Q: What does r2SCAN on r2SCAN+rVV10 geometries give for a C atom (in C5H5; bonded to H and 2 C, and to 2 Ru of the surface) of the adsorbed product of the step RuCp2 → Ru(C5H5)* + C5H5* on clean Ru(0001) (0.99 nm⁻² coverage) (remark: the product may have lower forms)?
A: The Bader charge of C (ground state) is -0.19 e, the Bader charge of C (with the core hole, counting its charge) is -1.19 e and the adsorbate's gain of Bader electrons with the core hole (which overstates the charge transfer) is 0.84.